Computed values

compound  system  method  remark  activation energy E_a measured from the adsorbed state [eV]  transition-state energy relative to the separated reactants [eV]  reverse barrier from the adsorbed products [eV]  effective barrier with desorption included (largest climb from any state to a later one along the reaction path) [eV]
(101) face of α-cristobalite (SiO₂) bearing 4.9 single silanols (≡Si–OH) per square nanometre  reaction Sn-O-H* + Sn(NMe2)4 → Sn-O-Sn(NMe2)3* + HNMe2 (next cycle's ligand exchange; following O-H* + SnCl4 → O-SnCl3* + HCl and then O-SnCl3* + H2O → O-SnCl2(OH)* + HCl and then O-SnCl2(OH)* + H2O → O-SnCl(OH)2* + HCl and then O-SnCl(OH)2* + H2O → O-Sn(OH)3* + HCl; the grafted Sn is bonded to one O and one OH of the surface), lateral cell size 1.63 nm²  RPBE//r2SCAN+rVV10  r2SCAN+rVV10 missed its lab check on barriers; a barrierless path may exist; the starting surface has a lower form  -0.09  0.18  0.76  0.34